formula	space group	case	theory	remark	result
wurtzite GaN	P63mc	Ca on Ga's site next to a vacancy of N, net spin 0 μB at charge +2 and 1 μB at charge +1	HSE06	such energies were too low in their lab check	vertical luminescence energy for conduction-band electron capture, initial defect charge +2 1.40 eV; vertical electron photoionization energy of the defect in charge state +1 3.14 eV; classical (Franck-Condon) emission energy for radiative hole capture at charge +1 0.08 eV; vertical valence-band-to-defect transition energy, initial charge +2 1.81 eV
gaseous InCl3(thf)	-	name: trichloro(tetrahydrofuran)indium	ωB97M-V without VV10//ωB97X-D3(BJ)	not checked against measurements	mean static electronic polarizability volume α′ 18.7 Å³
TiSi2 (titanium disilicide)	Fddd	unsupported (001) film with a thickness of 0.43 nm, made, a < b < c setting, 2 atomic planes, 300 K, I ∥ [1-10]	RPBE on rescaled r²SCAN geometries	not checked against measurements	G_ball/W (ΔEF = -0.2 eV) 3.66 G₀/nm; G_ball/W (ΔEF = -0.1 eV) 4.13 G₀/nm; G_ball/W (ΔEF = +0.1 eV) 4.38 G₀/nm; G_ball/W (ΔEF = +0.2 eV) 4.24 G₀/nm
the reaction SiH2OH* → SiH2* + OH* on Ru(10-11)	-	-	r²SCAN+rVV10//rev-vdW-DF2	the same calculation in rev-vdW-DF2 missed its lab check; the barrier may be far too high, as the path may not begin at the reactant's lowest pose; no saddle, as the path falls straight to the products	barrier along the proposed path, relative to the adsorbed reactant 1.03 eV
Zr(OH)3-NHZr(OH)3 + HCl reaction in water (Zr–N cleavage, cluster model of an oxidized Zr nitride surface)	-	via initial addition of the incoming ligand to the metal, 1 M etchant as a preformed complex, 3 added explicit waters	PBE0-D3(BJ)/SMD//B3LYP-D4	this method missed its lab check; no saddle was found, so a constrained structure stands in for it; includes the metal's uptake of water; the metal may hold too few waters; forms with a further bridge, which can be much lower, were left out	free energy of the second transition state (Zr–N bond breaking) relative to the isolated reactants at 25 °C -102.9 kJ mol⁻¹
SrPd2P2	I4/mmm	r²SCAN geometry	r²SCAN + spin-orbit coupling	-	average Fermi velocity 6.80 ×10⁵ m/s
cluster of 6 Ag atoms on α-cristobalite SiO2(101) with 4.9 surface F per nm²	-	adsorption only, no surface reaction	r²SCAN+rVV10	this method missed its lab check	energy of the heaped or upright form less the flat-lying form 0.16 eV
a-InGaZnO (In:Ga:Zn = 5:1:3)	-	O atom (bonded to 3 In and 1 Zn at 1.91 to 2.17 Å), undefected host, quenched structure no. 1	r²SCAN	such values missed their lab check; a learned potential made the glass	C_Q(¹⁷O) -2.40 MHz; EFG tensor asymmetry 0.59
hydrolysis of the Si–F bond in SiH(SiH3)2–F (a cluster model of halogen-etched silicon) in aqueous solution	-	associative pathway in pure water, 3 extra explicit H2O	ωB97M-V/SMD//B3LYP-D4	this method missed its lab check; in ωB97M-V/SMD it lies below a neighboring minimum, so is no barrier from that side	ΔG_TS1 vs. isolated reactants (Si–O bond making plus 2 H transfers, T = 25 °C) 62.4 kJ mol⁻¹; Gibbs free energy ΔG at 25 °C of the second transition state, involving cleavage of the Si–F bond and 2 hydrogen transfers, referenced to infinitely separated reactants 66.5 kJ mol⁻¹
fluorine-terminated m-HfO2(-111) with a F surface density of 18.3 nm⁻²	-	reaction Hf(HCOO)3* + F* → Hf vacancy + HfF(HCOO)3(g) at a top Hf atom (originally bonded to already come out onto the surface, 6.3 Å from its site, and has 6 F), reconstructed surface, 1.31 nm² cell	RPBE//r²SCAN+rVV10	not checked against measurements; the surface has many rebuilt forms, and lower ones may exist; the surface is metastable, as it has a lower form	energy to desorb the etch product 0.59 eV
gas-phase EI fragmentation of Pd(allyl) giving [allyl]⁺ + Pd + 2e⁻	-	-	CCSD(T)//ωB97X-D3(BJ)	not checked against measurements	minimum energy thermochemically required for the reaction at 0 K 9.85 eV
amorphous HfO2 with 6.7 OH per nm²	-	reaction O-H* + Hf(NMe2)4 → O-Hf(NMe2)3* + HNMe2 (Hf(NMe2)4 = tetrakis(dimethylamido)hafnium) at a full inhibitor layer of methanethiol (bound by MeSH + OH* → CH3S* + H2O; 3.3 per nm²), less one molecule per cell,, 1.19 nm² cell, gas at 10 Pa	transition-state theory on optB88-vdW//r²SCAN+rVV10	not checked against measurements; one patch of a glass that a learned potential made; with estimated vibrations	log10(net TOF / s⁻¹) at 150 °C, without competing reactions 4.1; log10(net TOF / s⁻¹) at 250 °C, without competing reactions 4.1; log10(net TOF / s⁻¹) at 350 °C, without competing reactions 4.0
CaPdSn	Pnma	r2SCAN cell and atomic positions, with c > a > b	r²SCAN + Boltzmann transport with a constant mean free path	not checked against measurements	orbital MR (B ⊥ I, Bλ = 100 T nm, three-axis average) 1.7 %; orbital MR (B ⊥ I, Bλ = 1000 T nm, three-axis average) 37 %; orbital Δρ/ρ (B ∥ I, three-axis average, Bℓ = 100 T nm) 0.71 %; orbital Δρ/ρ (B ∥ I, three-axis average, Bℓ = 1000 T nm) 13 %
gaseous RuI2(CO)4	-	name: tetracarbonyldiiodoruthenium	ωB97M-V//ωB97X-D3(BJ)	-	ΔE for cation relaxation from the neutral equilibrium structure to a rearranged structure -0.61 eV; E_anion(relaxed, weakly bound fragments) − E_anion(neutral geometry) -0.73 eV
Al3V	I4/mmm	antisite disorder, D022 structure, long-range order parameter 0.00, where 1 is ordered and 0 random	GGA-PBEsol	a cell changed shape, which a film might not allow	root-mean-square displacement of atoms from their ideal lattice positions 0.11 Å; largest principal strain against the perfect crystal at equal volume (in any cell, uncertain by up to 2 points) 6.4 %
amorphous oxide of In and Zn in the atomic ratio 2:1	-	O atom (bonded to 2 In and 2 Zn; 3.55 Å from the defect) at an O vacancy holding one H (charge +1; as H on metal; the missing O was bonded to 2 In and 2 Zn; nearest metals In at 2.1 Å, Zn at 2.2 Å, Zn at 2.6 Å, In at 2.6 Å and Zn at 3.3 Å)	r²SCAN	such values missed their lab check; a learned potential made the glass	C_Q(¹⁷O) 2.79 MHz; EFG tensor asymmetry 0.08
polar Pca2₁ HfO2 containing Mg on 3.12% of cation sites together with compensating O-site vacancies on 1.56% of O sites	-	(001) layer under equibiaxial strain of 0%, one Hf31MgO63 special quasi-random cell, domain-wall-free switching with interchange of spacer and polar sublayers	LDA	the same calculation in r2SCAN+rVV10 missed its lab check; real films switch at far lower fields	theoretical intrinsic coercivity from the steepest slope of the polarization-reversal path, forward 27.1 MV/cm; intrinsic switching field from the maximum slope of the energy path, backward 27.4 MV/cm
WBr3* on Si-terminated t-WSi2(112)	-	-	r²SCAN+rVV10//rev-vdW-DF2	the same calculation in rev-vdW-DF2 missed its lab check on binding energies	harmonic ΔG_ads at 200 °C, 10 Pa -4.20 eV; harmonic ΔG_ads at 300 °C, 10 Pa -3.91 eV; harmonic ΔG_ads at 400 °C, 10 Pa -3.62 eV
chd adsorbed on Ir(211)	-	chd: 1,3-cyclohexadiene	rev-vdW-DF2	-	shortest C-Ir distance (adsorbate C, surface Ir) 2.17 Å; maximum C-C bond length within the adsorbate 1.53 Å
bcc Mo(001) / bcc W(001) junction	-	lowest layer listed first, strain within 0.3%, close-packed rows parallel	r²SCAN + Landauer transport	this method missed its lab check; an idealized interface; it has moments that may be an artifact	ASR (area-specific resistance) 0.250 fΩ m²; 1 − T̄ for electrons incident from the lower Mo (T̄ = mean transmission probability) 33.8 %; 1 − T̄ for electrons incident from the upper W (T̄ = mean transmission probability) 7.15 %; Landauer conductance per unit cross-sectional area 0.8190 ×10¹⁵ S/m²
clean W(110)	-	ordered monolayer of the phosphonic acid C12H27O3P (R-PO(OH)2 → RPO3H* + ½ H2, R = dodecyl), molecules packed at 3.54 per nm², 1 to a cell	BEEF-vdW on rev-vdW-DF2 geometries	this kind of calculation missed its lab check; such changes were mostly too negative	ΔWF upon coating -2.06 eV
Ca6Ag16N	Im-3m	r²SCAN geometry	r²SCAN	-	ρ₀ × λ, isotropic constant electron mean free path 25.7 ×10⁻¹⁶ Ω m²
perovskite-type SrTiO3 with 1 Sr atom and 1 O atom removed from a cell of 4 formula units	-	lowest-energy configuration found, zero stress, space group Cm, pseudocubic axes with a ≤ b ≤ c	LDA	not checked against measurements	a-axis lattice constant 3.771 Å; cell length b 3.876 Å; unit-cell edge length c 3.904 Å; cell volume divided by the number of formula units 57.06 Å³; mean bridging-anion bond angle between neighbouring octahedra 160.6 degrees; largest departure of a unit-cell angle from 90° 0.3 degrees
aqueous cleavage of the Si-O bond of Si(OSi(OH)3)2F-OSi(OH)3 (a cluster model of SiO2) by HF	-	3 additional explicit water molecules, 1 M etchant, associative mechanism	ωB97M-V/SMD//B3LYP-D4	this method missed its lab check	ΔG(separated reactants → reactant complex) at 25 °C 13.3 kJ mol⁻¹; ΔG‡(TS1) vs. separated reactants (Si–F formation + H transfer, 25 °C) 53.0 kJ mol⁻¹; free energy of intermediate 1 (adduct) at 25 °C with respect to the separated reactants 35.5 kJ mol⁻¹; Gibbs free energy of the second transition state (H transfer) relative to the separated reactants at 25 °C 46.5 kJ mol⁻¹; Gibbs free energy change from the separated reactants to the second intermediate, an adduct, at 25 °C 39.2 kJ mol⁻¹; Gibbs free energy of TS3 (Si-O bond cleavage) relative to the separated reactants at 25 °C 40.7 kJ mol⁻¹